Compound	Space group	Case	Theory	Remark	Result
ordered Ga0.25In0.75As0.5P0.25Sb0.25	Cm	-	HSE	-	mean electron mass 0.03 electron masses
Hf3Ti3MoW2Cu3	Imm2	-	r²SCAN	-	density 11.37 g/cm³; mean distance to the nearest neighbour 2.753 Å; lattice constant a 4.512 Å; lattice constant b 13.54 Å; lattice constant c 6.378 Å; mean distance from Mo to its 8 nearest neighbours 2.759 Å
Rb2Cd2F4BrCl	I4mm	-	DFT-LDA	-	calculated smallest direct gap 2.889 eV
Ba2RuInO6	Fm-3m	biaxially strained by +1% in the (111) plane	HSE	not the ground state	lowest optical phonon at the zone centre (negative if imaginary) 59.94 cm⁻¹